Ti(HF)(NH)F3 adsorbed on N/Ti-terminated TiN(100)
functional: rev-vdW-DF2
remark: some starts fell apart, so it may be short-lived
shortest Ti–N bond length between adsorbate and surface: 1.95 angstrom
shortest bond from adsorbate Ti to surface Ti: 2.81 angstrom
shortest F–Ti bond length between adsorbate and surface: 2.07 angstrom
shortest N–Ti bond length between adsorbate and surface: 2.05 angstrom
longest Ti-F bond length in the adsorbate: 2.24 angstrom
internal F-H bond length of the adsorbate: 0.98 angstrom